B3ClLa2 (P-6m2, hexagonal), r2SCAN structure; DFT-PBEsol; ballistic conductance per unit area across the (0001) plane 0.204 ×10¹⁵ S/m²; ballistic conductance per unit area across the (10-10) plane 0.167 ×10¹⁵ S/m²; ballistic conductance per unit area across the (11-20) plane 0.167 ×10¹⁵ S/m²; ballistic conductance per unit area across the (10-11) plane 0.193 ×10¹⁵ S/m²
Cd3In (Pm-3m, cubic), r2SCAN structure; LAK (remark: the lattice has imaginary phonons at 295 K in one or more functionals); ballistic conductance per unit area across the (001) plane 0.897 ×10¹⁵ S/m²; ballistic conductance per unit area across the (110) plane 0.893 ×10¹⁵ S/m²; ballistic conductance per unit area across the (111) plane 0.876 ×10¹⁵ S/m²
CdHg2 (I4/mmm, tetragonal), r2SCAN structure; DFT-PBEsol (remark: the lattice has imaginary phonons at 295 K in one or more functionals); ballistic conductance per unit area across the (001) plane 0.739 ×10¹⁵ S/m²; ballistic conductance per unit area across the (100) plane 0.609 ×10¹⁵ S/m²; ballistic conductance per unit area across the (110) plane 0.611 ×10¹⁵ S/m²; ballistic conductance per unit area across the (101) plane 0.660 ×10¹⁵ S/m²; ballistic conductance per unit area across the (111) plane 0.641 ×10¹⁵ S/m²
Cu4MgSn (F-43m, cubic), r2SCAN structure; DFT-r2SCAN; ballistic conductance per unit area across the (001) plane 0.314 ×10¹⁵ S/m²; ballistic conductance per unit area across the (110) plane 0.329 ×10¹⁵ S/m²; ballistic conductance per unit area across the (111) plane 0.315 ×10¹⁵ S/m²
AsLuPt (P6_3/mmc, hexagonal), r2SCAN structure; r2SCAN with spin–orbit coupling; ballistic conductance per unit area across the (0001) plane 0.344 ×10¹⁵ S/m²; ballistic conductance per unit area across the (10-10) plane 0.184 ×10¹⁵ S/m²; ballistic conductance per unit area across the (11-20) plane 0.178 ×10¹⁵ S/m²; ballistic conductance per unit area across the (10-11) plane 0.212 ×10¹⁵ S/m²
Hf3Ni2Si3 (Cmcm), r2SCAN structure, axes a < b < c; LAK; ballistic conductance per unit area across the (001) plane 0.447 ×10¹⁵ S/m²; ballistic conductance per unit area across the (100) plane 0.314 ×10¹⁵ S/m²; ballistic conductance per unit area across the (010) plane 0.449 ×10¹⁵ S/m²; ballistic conductance per unit area across the (110) plane 0.345 ×10¹⁵ S/m²; ballistic conductance per unit area across the (101) plane 0.332 ×10¹⁵ S/m²; ballistic conductance per unit area across the (011) plane 0.444 ×10¹⁵ S/m²
beta-Cu3Ti, r2SCAN structure, axes a < c < b; DFT-PBEsol; ballistic conductance per unit area across the (111) plane 0.618 ×10¹⁵ S/m²
AsLaRh (I4_1md, tetragonal), r2SCAN structure; LAK; ballistic conductance per unit area across the (001) plane 0.246 ×10¹⁵ S/m²; ballistic conductance per unit area across the (100) plane 0.330 ×10¹⁵ S/m²; ballistic conductance per unit area across the (110) plane 0.394 ×10¹⁵ S/m²; ballistic conductance per unit area across the (101) plane 0.336 ×10¹⁵ S/m²; ballistic conductance per unit area across the (111) plane 0.393 ×10¹⁵ S/m²
BNi3 (Pnma, orthorhombic), r2SCAN structure, axes c < a < b; LAK; ballistic conductance per unit area across the (111) plane 0.708 ×10¹⁵ S/m²
MnP-type RhSi; DFT-PBEsol (remark: not checked against measurements); ballistic conductance per unit area across the (111) plane 0.300 ×10¹⁵ S/m²; mean ballistic G/A, averaged over all planes 0.246 ×10¹⁵ S/m²
NiSbZr (Pnma, orthorhombic), r2SCAN structure, axes b < a < c; r2SCAN with spin–orbit coupling; ballistic conductance per unit area across the (111) plane 0.338 ×10¹⁵ S/m²
IrTa (Pmma, orthorhombic), r2SCAN structure, axes b < c < a; DFT-HSE06; ballistic conductance per unit area across the (111) plane 0.952 ×10¹⁵ S/m²